Simulation summary

r²SCAN with HSE06 band edges gives Ce on Y's site in Y4GeO8 (Pnma) (site 4c at 0.02 0.25 0.03) an emission width at 300 K (hole capture at charge 0) of 0.63 eV.